Computed values

With HSE06@PBE, we obtain for the In2AlPAs2(010) surface in #8 (4.1-Å-thick slab) a theoretical smallest direct gap of 2.479 eV.
With DFT (PBE), we obtain for an isolated sheet of As2Se3 a lattice constant a of 3.774 Å, a lattice constant b of 9.721 Å and a height between the outermost atoms of 5.764 Å.
Calculations on the Cu2Zn(100) surface in #12 (15.7-Å-thick slab) with DFT-LDA yield a theoretical band gap of 0.00 eV.
Calculations on a neutral V_Si center (site 2 of 2) in α-Si3N4 in #159 (28 atoms/cell) with DFT (PBEsol) yield a net spin moment of the cell of 4 μB and a largest spin moment on one atom of 0.577 μB.
Calculations on the (001) surface of Ag2Se in P212121 (11.5 Å film) with DFT (PBE) yield a mean distance to the nearest neighbour of 2.631 Å, a distance between the film's outermost nuclei of 10.88 Å and a shortest distance between two atoms of 2.535 Å.
With DFT (PBE), we obtain for a neutral V_Pd center in fcc Pd (27 atoms/cell) (remark: doubtful) a density of states within about 0.4 eV of the Fermi level of 1.629 states/eV per atom.
Calculations on the antifluorite Mg2Sn(110) surface in #225 (9.5-Å-thick slab) with PBE+D3(BJ) (remark: doubtful: it includes the strain energy of another functional's geometry) yield a surface energy of 0.81 J/m2.
Calculations on La2ScTiO6 in #87 with HSE06 hybrid DFT yield a largest spin moment on one atom of 0.552 μB.
With PBE+D3(BJ), we obtain for the α-quartz GeO2(0001) surface in #154 (7.6-Å-thick slab) (remark: doubtful: it includes the strain energy of another functional's geometry) a surface energy of 1.04 J/m2.
With DFT (PBE), we obtain for the alpha-WO3(100) surface in #130 (13.2-Å-thick slab) an electron affinity of 7.38 eV. Measurements on WO3 (P21/c) find an electron affinity of 6.4 eV.
With HSE06 hybrid DFT, we obtain for Si2SnGe in Pmm2 a theoretical band gap of 0.46 eV.
With DFT-LDA, we obtain for the (010) surface of NbVO5 in Cm (9.3 Å film) (remark: doubtful: it includes the strain energy of another functional's geometry) a surface energy of 0.87 J/m2.
With DFT (PBE), we obtain for TaNb3As3P in #1 a volume of 17.3 Å³/atom.
Calculations on the K4PtNiH4(110) surface in #123 (11.4-Å-thick slab) with HSEsol (remark: doubtful: the step to a band edge, which was taken from another method's bands, may not hold here) yield a theoretical band gap of 0.94 eV.
With DFT (PBEsol), we obtain for the AuCuBi(100) surface in #129 (8.4-Å-thick slab) a surface energy of 0.76 J/m2.
Calculations on a sheet of MoSSe in P63mc (2 layers) with DFT-LDA yield a theoretical smallest direct gap of 1.069 eV.
Calculations on a neutral V_N center in HfWN2 in #187 (36 atoms/cell) with DFT (PBE) yield a density of states within about 0.4 eV of the Fermi level of 0.244 states/eV per atom.
Calculations on a neutral Cu_i center in PbCl2 in #225 (24 atoms/cell) with r2SCAN meta-GGA yield a largest shift of a host atom of 1.317 Å.
Calculations on β-AuSe in #12 with DFT (PBEsol) yield a shortest distance between two atoms of 2.446 Å.
With r²SCANh, we obtain for Pb3ZrTi2O9 in Cm a theoretical widest gap near the Fermi level of 3.236 eV and a theoretical gap between filled and empty levels of 3.236 eV.
With WC, we obtain for Zr3CN2 in #71 (remark: doubtful: it includes the strain energy of another functional's geometry) an energy of formation of -1.65 eV/atom.
Calculations on an In_Mo center (site 2 of 2) in delta-MoN in #186 (sublattice concentration 1/16) with PET-OMAD-S (machine-learned potential) yield a substitution energy of 3.83 eV.
With DFT-LDA, we obtain for an isolated sheet of Pb4I7Br (remark: doubtful: the cell and its end members may not have kept one structure) an energy of mixing from PbI2 and PbBr2 as such sheets of 0.722 meV/atom.
With SevenNet-0 (machine-learned potential), we obtain for a neutral Se_Bi center in LiBiSe2 in #166 (28-atom host supercell, chemical potentials taken from the elemental phases) a defect formation energy of 1.79 eV.